Simulation summary

TiPd2Te4Se2 (space group P3m1), P substituting for Te (site 1 of 4), 1 in 16 / MACE-MPA-0 (machine-learned potential) (remark: doubtful: it includes the strain energy of another functional's geometry) / substitution energy E_sub: 0.4 eV
trigonal indium aluminum nitride (InAl5N6) (space group P3m1, trigonal), Si_Al (site 3 of 5), 1 in 20 / PBEsol (remark: doubtful) / substitution energy E_sub: 1.7 eV
ferroelectric LiTaO3 (space group R3c), Pb substituting for Li, 1 in 8 / PET-OMat-S+D3(BJ) (machine-learned potential) / substitution energy E_sub: 4.2 eV
trigonal Sn6C5Ge (space group P3m1, trigonal), P_Sn (site 2 of 6), 1 in 18 / PET-OMat-S (machine-learned potential) / substitution energy E_sub: -0.9 eV
tetragonal SnScSe2I (space group I-4m2, tetragonal), Li_Sn, 1 in 5 / PBEsol (remark: doubtful: it includes the strain energy of another functional's geometry) / substitution energy E_sub: -1.3 eV
Mg2SO (space group P4/mmm), Cl substituting for S, under +0.5% of biaxial strain in the (001) plane, 1 in 8 / PBEsol (remark: doubtful) / substitution energy E_sub: 2.3 eV
orthorhombic Th3In5 intermetallic (space group Cmcm, orthorhombic), Pb_In (site 2 of 3), 1 in 20 / PBEsol / substitution energy E_sub: 0.2 eV
MgZnAl4S8 (space group I-4m2), Ni substituting for Al, 1 in 8 / PET-OMat-S (machine-learned potential) / substitution energy E_sub: 2.6 eV
trigonal W2S3Se (space group P3m1, trigonal), N_S (site 3 of 3), 1 in 12 / PBE+D3(BJ) / substitution energy E_sub: 1.7 eV
tetragonal zirconium titanium oxide (ZrTiO4) (space group I-4m2, tetragonal), Bi_Ti, under -1% of biaxial strain in the (001) plane, 1 in 5 / PBEsol (remark: doubtful) / substitution energy E_sub: 7.4 eV
rhombohedral strontium copper arsenide (SrCu4As2) (space group R-3m, rhombohedral), K_Sr, 1 in 4 / r2SCAN / substitution energy E_sub: 1.4 eV
monoclinic vanadium tin sulfide (VSnS4) (space group P2/m, monoclinic), Al_Sn, 1 in 4 / PET-OMat-S (machine-learned potential) (remark: not the ground state; doubtful: it includes the strain energy of another functional's geometry) / substitution energy E_sub: -1.5 eV
hexagonal Ti2Ga intermetallic (space group P63/mmc, hexagonal), Zn_Ga, 1 in 12 / r2SCAN / substitution energy E_sub: 1.0 eV
Co3Ni2Si10 (space group P-1), Au substituting for Ni, 1 in 4 / r2SCAN / substitution energy E_sub: 2.3 eV
hexagonal titanium aluminum nitride (Ti2AlN) (space group P63/mmc, hexagonal), B_N, 1 in 8 / PBEsol / substitution energy E_sub: 3.2 eV
orthorhombic hafnium vanadium oxide (HfVO4) (space group Pmn21, orthorhombic), Bi_V, 1 in 4 / r²SCAN+rVV10 (remark: doubtful: it includes the strain energy of another functional's geometry) / substitution energy E_sub: 4.2 eV
TaWN2 (space group Pmm2), Ru substituting for Ta (site 2 of 2), 1 in 6 / AM05 (remark: doubtful: it includes the strain energy of another functional's geometry) / substitution energy E_sub: 2.9 eV
alpha-AuSe (space group C2/m, monoclinic), P_Se (site 1 of 2), 1 in 12 / r2SCAN (remark: doubtful: it includes the strain energy of another functional's geometry) / substitution energy E_sub: 0.8 eV
cubic Al4P3N (space group P-43m, cubic), Se_P, 1 in 12 / PBEsol (remark: doubtful: it includes the strain energy of another functional's geometry) / substitution energy E_sub: -0.1 eV
orthorhombic magnesium scandium boride (MgScB4) (space group Pmmm, orthorhombic), Cu_Mg, 1 in 4 / PET-OMat-S (machine-learned potential) / substitution energy E_sub: 1.3 eV
GeSb2SeTe3, I_Se in a sheet, 1 in 4 / PBEsol / substitution energy E_sub: -0.2 eV
rhombohedral Sn2GeSi5 (space group R3m, rhombohedral), B_Si (site 5 of 5), 1 in 20 / LDA / substitution energy E_sub: 1.0 eV
θ-TaN, Zr_Ta, 1 in 18 / PBEsol / substitution energy E_sub: -0.1 eV
orthorhombic platinum germanide (PtGe2) (space group Pnnm, orthorhombic), As_Ge, 1 in 16 / LAK (remark: doubtful: it includes the strain energy of another functional's geometry) / substitution energy E_sub: -0.2 eV